First-principles data

At the r2SCAN with the RPA's correction level, V_Pt^0 in L1₁-ordered PtCu shows a formation energy of a neutral Pt vacancy including the random phase approximation correction of 1.94 eV.

According to r²SCAN, a neutral Ir vacancy in Ir4Ga3Al (space group Im-3m) has a change in net spin moment caused by a single vacancy of 0.00 μ_B.

At the r²SCAN level, the (0001) surface of MgTiGa2B3 (space group P-3m1) shows a work function φ of 4.54 eV.

At the r²SCAN level, Mn4FeB5 (space group Pnma) shows a magnetic moment per atom of 1.02 μB/atom.

According to r2SCAN+rVV10, the (112) surface of tetragonal ThHfO4 (space group I41/a) has an ionization potential (IP) of 6.22 eV.

According to HSE, hexagonal AuSc2GaO5 (space group P-6m2) has a calculated smallest valence-to-conduction band separation at the same k-point of 3.37 eV and a calculated E_gap with SO coupling of 2.68 eV.

According to r²SCAN, the (100) surface of monoclinic Cs15AgPd8I16Cl32 (space group C2) has a surface formation energy of 0.17 J/m².

At the r²SCAN level, the (10-12) surface of hexagonal TiMoN2 (space group P63/mmc) shows a work function φ of 3.92 eV.

At the r²SCAN level, the (11-20) surface of K12BiNb3O16 (space group R3m) shows a surface formation energy of 0.62 J/m².

At the r2SCAN+rVV10 level, tetragonal BaLa2O2 (space group I4/mmm) shows a formation enthalpy of -2.44 eV atom⁻¹.

At the GGA-PBEsol level, orthorhombic CsLi2TlSiO4 (space group Ima2) shows a magnetic moment per atom of 0.00 μB/atom.

At the r²SCAN level, cadmium thiogallate (CdGa2S4) shows an ε_elec from r2SCAN of 5.43. Experimentally, it has an electronic permittivity of 6.2 (along c, 300 K).

At the r²SCAN level, the (101) surface of CaSnO3 (space group Pnma) shows a surface formation energy of 1.44 J/m².

At the r²SCAN level, Ti4Ru2RhBi2 (space group I4/mmm) shows a crystal density of 9.01 g/cm³, an energy above the convex hull of competing phases of 100 meV per atom, an atomization energy per atom of 5.12 eV atom⁻¹ and a N(EF) of 0.44 per eV per atom.

At the r²SCAN level, the (10-1) surface of monoclinic BiAlSn6O16 (space group C2/m) (on: anion) shows a ΔE_H* (anion site) of -2.99 eV.

According to r²SCAN, BaTi9C6O6 (space group C2/m) has a B0 of 153 GPa.

According to r²SCAN, alpha-Fe2O3 (space group R-3c) has a calculated VBM–CBM gap of 1.52 eV. In experiments on it, the band gap is 2.2 eV (α, pure).

According to r²SCAN, the (120) surface of orthorhombic Zn2ScTi2TaO10 (space group Pbcm) (remark: may be polar) has a surface formation energy of 1.00 J/m².

At the HSE level, monoclinic Zn16S17 (space group C2) shows a calculated VBM–CBM gap of 2.58 eV.

At the a learned potential, on a structure that the potential relaxed and DFT didn't level, monoclinic La16Rh15In8C (space group Cm) shows a MLIP-relaxed volume (no DFT relaxation) of 23.11 Å³ per atom, a formation energy from a machine-learning potential on its own relaxed structure without DFT relaxation of -0.653 eV atom⁻¹ and a ML-potential decomposition energy (negative if stable, structure relaxed by the potential and not by DFT) of 81 meV per atom.

At the GGA-PBEsol level, the (151) surface of orthorhombic HfPd2Ag2 (space group Cmmm) shows a surface formation energy of 1.46 J/m².

At the r²SCAN level, tetragonal CaPbMg14Te16 (space group P-4m2) shows an energy above the convex hull of competing phases of 48 meV per atom.

At the HSE level, triclinic AgGa5Se8 (space group P1) shows a calculated smallest valence-to-conduction band separation at the same k-point of 1.65 eV and a calculated E_gap with SO coupling of 1.58 eV.

At the HSE level, orthorhombic In2SnO5 (space group Cmcm) shows a calculated smallest valence-to-conduction band separation at the same k-point of 3.09 eV, a calculated E_gap with SO coupling of 2.98 eV, a crystal density of 6.32 g/cm³ and an energy above the convex hull of competing phases of 42 meV per atom.

At the r²SCAN level, VCoSb (space group Pmm2) shows a maximum local magnetic moment of 1.80 μ_B, a Js of 0.24 T and an absolute spin polarisation at the Fermi level of 100 %. As measured, VCoSb (C1_b half-Heusler, F-43m) has a saturation moment per atom of 0.06 μB.

According to r²SCAN, NbMoB4 (space group P6/mmm) has a magnetic moment per atom of 0.00 μB/atom.

According to r2SCAN+rVV10, hexagonal Ti6Au3Tl (space group P-6m2) has a crystal density of 10.06 g/cm³, an energy above the convex hull of competing phases of 349 meV per atom, an atomization energy per atom of 4.33 eV atom⁻¹ and a N(EF) of 0.59 per eV per atom.

At the r²SCAN level, Ba2Zr2O5 (space group P4/mmm) shows a formation enthalpy of -3.24 eV atom⁻¹.

At the r²SCAN level, Ag4Hg4V3O12(AsO4) (space group P2) shows a B0 of 61 GPa.

According to r2SCAN+rVV10, monoclinic Nd6IrTe5 (space group C2/m) has a formation enthalpy of -1.58 eV atom⁻¹.

According to r²SCAN, monoclinic Ag3CuRh2O6 (space group C2/m) has a formation enthalpy of -0.67 eV atom⁻¹.

According to r²SCAN, rhombohedral Ca3Nb4O14 (space group R-3m) (remark: the magnetic order is undecided) has a magnetic moment per atom of 0.10 μB/atom.